HSE06 ΔSCF on r²SCAN geometries predicts that a pair made of Ga-site Ca and an interstitial Li atom in β-Ga₂O₃ (C2/m) (charge 0, on the Ga site with 6 O at 1.94 to 2.07 Å, atom: O with 1 Li at 1.79 Å, 2 Ga at 1.83 to 1.95 Å and 1 Ca at 2.23 Å, 1.8 Å from the defect) (remark: such values missed their lab check) has an O 1s core-level shift relative to the same site in the perfect crystal of -0.27 eV and an O 1s binding energy minus its site-averaged value in the defect-free lattice of -0.50 eV.
r²SCAN ΔSCF on r²SCAN+rVV10 geometries gives an O atom (in C4H13N2O3Si; bonded to O and Si) of the adsorbed product of the step O-SiH(NMe2)2* + O3 → O-Si(NMe2)2(OOOH)* (earlier: SiH(NMe2)3 binds at O-H and loses NMe2 as HNMe2) on α-cristobalite SiO₂(101) slab with single (Q3) silanols at a coverage of 4.9 nm⁻² (adsorbed at an areal density of 0.61/nm²) (remark: not checked against measurements; the product may have lower forms; less sure, as electrons probably drifted into a level that the hole pulls down) an O 1s core-electron binding energy shift (ΔCEBE) relative to O bound to O in an isolated O₃ molecule of -3.23 eV and a screening contribution to the O 1s binding energy shift vs. O bonded to O in gaseous O₃ of -1.79 eV.
r²SCAN ΔSCF gives an O atom (of a hydroxyl; neighbours Ga at 1.89 Å (which has 4 O), Ga at 2.11 Å (5 O); H at 0.971 Å; 0.97 Å from the defect) at interstitial H (charge +1; as a hydroxyl; nearest metals Ga at 2.4 Å, Ga at 2.5 Å, Ga at 3.2 Å, Ga at 3.2 Å and In at 3.5 Å) in amorphous In-Ga-Zn oxide (In:Ga:Zn = 2:3:1) (remark: a learned potential made the glass; includes a lasting rearrangement of the glass; without the cell's charged background, about 0.2 eV higher per unit of positive charge) an O 1s core-level shift (CLS) from the mean O binding energy in the pristine film of 1.82 eV.
r²SCAN ΔSCF gives an O atom (neighbours Ga at 1.95 Å (which has 3 O), Ga at 2.00 Å (5 O), In at 2.10 Å (3 O), In at 2.58 Å (5 O); 2.59 Å from the defect) at an O vacancy holding one H (charge -1; as H on metal; the missing O was bonded to 1 In and 2 Ga; nearest metals In at 1.8 Å, Ga at 2.0 Å, Ga at 2.2 Å, Ga at 3.3 Å and Ga at 3.5 Å) in amorphous InGaO_x (In/Ga = 1/5) (remark: not checked against measurements; a learned potential made the glass; metals trap two of the electrons, and in HSE06 such forms are almost never as stable as charge +1; without the cell's charged background, about 0.2 eV higher per unit of positive charge) an O 1s core-level shift (CLS) from the mean O binding energy in the pristine film of -0.21 eV.
r²SCAN ΔSCF gives a pair made of Hf-site Sc and Hf-site W in ordered Hf₀.₅Zr₀.₅O₂ (Pc) (polar orthorhombic phase, Hf and Zr in alternate (001) planes, charge +1, atom: O with 1 W at 1.81 Å, 1 Zr at 2.36 Å and 1 Sc at 2.38 Å, 1.8 Å from the defect) (remark: such values missed their lab check) an O 1s core-level shift relative to the same site in the perfect crystal of 1.11 eV, an O 1s binding energy minus its site-averaged value in the defect-free lattice of 0.89 eV, an initial-state O 1s binding-energy shift with respect to the corresponding site in the pristine crystal of 1.55 eV and a final-state contribution to the O 1s core-level shift relative to the same site in the perfect crystal of -0.44 eV.
PBEsol ΔSCF on r²SCAN+rVV10 geometries predicts that an O atom (in HOZn; bonded to H and Zn, and to Hf of the surface) of the adsorbed product of the step O-ZnEt* + H2O → O-Zn(OH)* + C2H6 (earlier: ZnEt2 binds at O-H and loses Et as C2H6) on (-111)-oriented monoclinic HfO₂ after surface hydroxylation (2.3 × 10¹⁴ terminal and 2.3 × 10¹⁴ bridging OH groups/cm²) (adsorbed at an areal density of 0.76/nm²) (remark: not checked against measurements; the product may have lower forms) has a ΔBE(O 1s) vs. gas-phase H₂O (reference O bonded to 2 H) of -3.04 eV.
LAK ΔSCF on r²SCAN geometries predicts that an O atom (of a hydroxyl; neighbours In at 2.27 Å (which has 5 O), In at 2.30 Å (4 O), In at 2.31 Å (5 O); H at 0.985 Å; 0.99 Å from the defect) at an O vacancy holding two H (charge +2; as one H on metal and a hydroxyl; the missing O was bonded to 3 In; nearest metals In at 2.2 Å, In at 2.3 Å, In at 2.4 Å, In at 3.2 Å and In at 3.2 Å) in a-In₂O₃ (remark: a learned potential made the glass; without the cell's charged background, about 0.2 eV higher per unit of positive charge) has an O 1s core-level shift (CLS) from the mean O binding energy in the pristine film of 1.72 eV.
r²SCAN ΔSCF predicts that an O atom (bonded to 3 Ti at 2.18 to 2.19 Å and 2 Zr at 2.27 to 2.36 Å; 2.9 Å from the defect's centre; 1.3 Å outside the electrode's outer plane that the polarization points away from) at H on O's site (1.2 Å outside the electrode's outer plane that the polarization points away from) in a stack of orthorhombic Hf₀.₅Zr₀.₅O₂ capacitor with TiN(111) electrodes and an excess of 5.6 oxygen atoms per nm² (remark: atoms' shifts narrowly missed their lab check; one small model of the interface; the oxide has a head-to-head domain wall) has an O 1s binding energy shift with respect to the same atom without the defect of 0.07 eV.
HSE06 ΔSCF on r²SCAN geometries predicts that an O atom (neighbours Ga at 1.89 Å (which has 4 O), Ga at 1.91 Å (5 O), Ga at 1.98 Å (5 O), Zn at 2.12 Å (4 O); 3.74 Å from the defect) at an O vacancy (charge +2; the missing O was bonded to 2 Ga and 1 Zn; nearest metals Zn at 2.2 Å, Ga at 2.9 Å, Ga at 3.4 Å, Ga at 3.4 Å and Zn at 3.4 Å) in amorphous GaZnO_x (Ga/Zn = 2/1) (remark: not checked against measurements; a learned potential made the glass; includes a lasting rearrangement of the glass; without the cell's charged background, about 0.2 eV higher per unit of positive charge) has an O 1s core-level shift (CLS) from the mean O binding energy in the pristine film of -0.01 eV.
HSE06 ΔSCF on r²SCAN geometries gives an O atom (neighbours In at 2.10 Å (which has 6 O), In at 2.22 Å (6 O), In at 2.24 Å (6 O), In at 2.30 Å (5 O); 2.74 Å from the defect) at an O vacancy holding one H (charge -1; as H on metal; the missing O was bonded to 4 In; nearest metals In at 1.9 Å, In at 1.9 Å, In at 2.2 Å, In at 2.7 Å and In at 3.9 Å) in amorphous 4:1:1 indium-gallium-zinc oxide (remark: not checked against measurements; a learned potential made the glass; it may ionize in a larger cell; metals trap two of the electrons, and in HSE06 such forms are almost never as stable as charge +1; without the cell's charged background, about 0.2 eV higher per unit of positive charge) an O 1s core-level shift (CLS) from the mean O binding energy in the pristine film of -0.27 eV.
PBEsol ΔSCF on HSE06 geometries gives an O atom (bonded to 3 Si at 1.76 to 1.88 Å; 2.6 Å from the defect's centre; 1.6 Å into the Si0.75Ge0.25 from the interface) at interstitial H (charge +1; 0.4 Å into the amorphous SiO2 from the interface) in a stack of SiO₂-capped Si₀.₇₅Ge₀.₂₅(001) pseudomorphically strained to silicon (remark: atoms' shifts narrowly missed their lab check; one small model of the interface; the alloy is an ordered stand-in; includes a wider rearrangement of the stack; a final state kept from drawing electrons into an empty level) an O 1s binding energy shift with respect to the same atom without the defect of 1.92 eV, an initial-state contribution to the O 1s core-level shift relative to the same atom without the defect of 2.43 eV and a final-state relaxation contribution to the O 1s BE shift vs. the same atom with no defect of -0.51 eV.
r²SCAN ΔSCF gives an O atom (of a hydroxyl; neighbours In at 2.09 Å (which has 5 O), In at 2.16 Å (6 O); H at 0.978 Å; 0.98 Å from the defect) at an O vacancy holding two H (charge +2; as one H on metal and a hydroxyl; the missing O was bonded to 2 In and 1 Zn; nearest metals Zn at 1.8 Å, In at 2.2 Å, In at 2.5 Å, In at 3.4 Å and In at 3.4 Å) in amorphous In-Zn oxide (In:Zn = 5:1) (remark: a learned potential made the glass; without the cell's charged background, about 0.2 eV higher per unit of positive charge) an O 1s core-level shift (CLS) from the mean O binding energy in the pristine film of 1.71 eV.
r²SCAN ΔSCF gives an O atom (of a hydroxyl; neighbours Zn at 1.92 Å (which has 4 O), Zn at 2.02 Å (4 O), In at 2.34 Å (6 O); H at 1.031 Å; 1.03 Å from the defect) at interstitial H (charge +1; as a hydroxyl; nearest metals Zn at 2.3 Å, Zn at 2.4 Å, Zn at 2.5 Å, In at 2.6 Å and Zn at 2.7 Å) in amorphous InZnO_x (In/Zn = 1/2) (remark: a learned potential made the glass; includes a lasting rearrangement of the glass; without the cell's charged background, about 0.2 eV higher per unit of positive charge) an O 1s core-level shift (CLS) from the mean O binding energy in the pristine film of 1.40 eV.
LAK ΔSCF on r²SCAN geometries predicts that an O atom (neighbours Ga at 1.86 Å (which has 4 O), Ga at 1.89 Å (4 O), Ga at 2.06 Å (4 O); H at 2.28 Å; 2.28 Å from the defect) at interstitial H (charge -1; as H on metal; nearest metals Ga at 1.7 Å, Ga at 1.8 Å, Ga at 2.6 Å, Zn at 2.7 Å and In at 3.1 Å) in amorphous 1:4:1 indium-gallium-zinc oxide (remark: not checked against measurements; a learned potential made the glass; usually not the lowest form at this charge; without the cell's charged background, about 0.2 eV higher per unit of positive charge) has an O 1s core-level shift (CLS) from the mean O binding energy in the pristine film of -0.19 eV.
LAK ΔSCF on r²SCAN geometries predicts that an O atom (neighbours Ga at 1.88 Å (which has 5 O), Ga at 1.98 Å (6 O), In at 2.18 Å (5 O), In at 2.50 Å (4 O); 2.75 Å from the defect) at an O vacancy (charge 0; the missing O was bonded to 4 In; nearest metals In at 1.6 Å, In at 2.2 Å, In at 2.2 Å, In at 2.6 Å and In at 3.6 Å) in amorphous InGaO_x (In/Ga = 2/1) (remark: not checked against measurements; a learned potential made the glass) has an O 1s core-level shift (CLS) from the mean O binding energy in the pristine film of -0.08 eV.
r²SCAN ΔSCF predicts that an O atom (neighbours Ga at 1.85 Å (which has 4 O), In at 2.06 Å (4 O), In at 2.10 Å (4 O); 2.82 Å from the defect) at an O vacancy with one H 3.7 Å away (charge -1; as H on metal; the missing O was bonded to 1 In and 2 Zn; the metals nearest to the vacant site are In at 1.7 Å, Zn at 1.8 Å, Zn at 1.9 Å, Zn at 2.5 Å and Zn at 3.2 Å) in low-density amorphous InGaZnO₄ (5.24 g/cm³) (remark: not checked against measurements; a learned potential made the glass; metals trap two of the electrons, and in HSE06 such forms are almost never as stable as charge +1; without the cell's charged background, about 0.2 eV higher per unit of positive charge) has an O 1s core-level shift (CLS) from the mean O binding energy in the pristine film of 0.29 eV.
PBEsol ΔSCF on HSE06 geometries gives an O atom (bonded to 2 Si at 1.60 Å with an angle of 153°; 2.3 Å from the defect's centre; 1.9 Å into the amorphous SiO2 from the SiO2/HfO2 interface nearest the channel's lower face) at interstitial H (charge -1; 0.6 Å into the amorphous SiO2 from the SiO2/HfO2 interface nearest the channel's lower face) in a stack of HfO₂/SiO₂ gate stack on Si(110) (remark: atoms' shifts narrowly missed their lab check; one small model of the interface) an O 1s core-level shift relative to the mean binding energy inside the defect-free amorphous SiO₂ on the channel's upper face of -0.49 eV, an O 1s initial-state shift relative to the mean line in the amorphous SiO₂ atop the channel, without the defect of -0.65 eV and a final-state (screening) part of the O 1s shift relative to the mean line inside the amorphous SiO₂ on the channel's upper face without the defect of 0.16 eV.
r²SCAN ΔSCF gives an O atom (neighbours Ga at 1.83 Å (which has 4 O), Zn at 1.92 Å (4 O), Zn at 2.00 Å (3 O); 3.23 Å from the defect) at an O vacancy (charge 0; the missing O was bonded to 4 Zn; nearest metals Zn at 1.8 Å, Zn at 1.8 Å, Zn at 1.9 Å, Zn at 3.0 Å and Ga at 3.3 Å) in amorphous GaZnO_x (Ga/Zn = 1/1) (remark: not checked against measurements; a learned potential made the glass) an O 1s core-level shift (CLS) from the mean O binding energy in the pristine film of -0.69 eV.
LAK ΔSCF on r²SCAN geometries predicts that an O atom (neighbours In at 2.13 Å (which has 5 O), In at 2.17 Å (6 O), In at 2.33 Å (4 O), In at 2.33 Å (6 O); 2.11 Å from the defect) at an O vacancy holding one H (charge -1; as H on metal; the missing O was bonded to 3 In and 1 Ga; nearest metals In at 1.9 Å, In at 2.0 Å, Ga at 2.1 Å, In at 2.7 Å and Ga at 3.7 Å) in amorphous InGaO_x (In/Ga = 3/1) (remark: not checked against measurements; a learned potential made the glass; it may ionize in a larger cell; metals trap two of the electrons, and in HSE06 such forms are almost never as stable as charge +1; without the cell's charged background, about 0.2 eV higher per unit of positive charge) has an O 1s core-level shift (CLS) from the mean O binding energy in the pristine film of -0.29 eV.
LAK ΔSCF on r²SCAN geometries predicts that an O atom (neighbours Zn at 1.99 Å (which has 4 O), In at 2.07 Å (6 O), In at 2.11 Å (6 O), In at 2.61 Å (5 O); 2.44 Å from the defect) at interstitial H (charge -1; as H on metal; nearest metals In at 1.8 Å, In at 1.9 Å, Zn at 3.0 Å, In at 3.2 Å and Ga at 3.2 Å) in amorphous 3:2:1 indium-gallium-zinc oxide (remark: not checked against measurements; a learned potential made the glass; usually not the lowest form at this charge; includes a lasting rearrangement of the glass; without the cell's charged background, about 0.2 eV higher per unit of positive charge) has an O 1s core-level shift (CLS) from the mean O binding energy in the pristine film of -0.21 eV.
HSE06 ΔSCF on r²SCAN geometries predicts that a pair made of Hf-site Ti and a Hf vacancy in hafnon (HfSiO₄) (charge -2, atom: O with 1 O at 1.49 Å, 1 Si at 1.71 Å and 1 Hf at 2.32 Å, 2.3 Å from the defect) (remark: such values missed their lab check) has an O 1s core-electron binding energy shift (ΔCEBE) relative to the pristine lattice of 2.04 eV.
HSE06 ΔSCF on r²SCAN+rVV10 geometries predicts that an O atom (bonded to C and Ti, and to Al of the surface; one of 3 alike) of intact adsorbed Ti(OMe)4 on bare (0001) surface of α-Al₂O₃ (adsorbed at an areal density of 0.73/nm²) (remark: not checked against measurements) has a core-level O 1s binding-energy shift (relative to O bonded to C and Ti in gaseous Ti(OMe)4) of 0.58 eV.
r²SCAN ΔSCF gives an O atom (bonded to 2 Ti at 1.92 to 1.94 Å and 1 Hf at 2.10 Å; bonded to the added Ti; 2.0 Å into the monoclinic HfO2(010) from the electrode's outer plane) at Ti on Hf's site (2.9 Å into the monoclinic HfO2(010) from the electrode's outer plane) in a stack of TiN(001)/m-HfO₂(010)/TiN(001) stack with 7.5 extra O atoms per nm² (remark: atoms' shifts narrowly missed their lab check; one small model of the interface; the shift's zero is unsure by a few tenths of an eV) a ΔBE(O 1s) vs. the defect-free m-HfO₂(010) mean at 3–5.5 Å from the metal of -0.64 eV.